a 6-layer stack of WS2 in AbA BcB CaC BcB CaC BcB stacking, sites lettered from the bottom, anions in capitals
functional: optB86b-vdW
remark: not checked against measurements; this method probably binds layers somewhat too strongly
interlayer binding energy (per interface): 25.14 meV/Å²

stack of 6 MoS2 monolayers in AbA/BcB/AbA/BcB/CaC/AbA order from the bottom, registry given bottom first, anions in caps
functional: r2SCAN+rVV10
remark: not checked against measurements
interlayer binding energy (per interface): 22.18 meV/Å²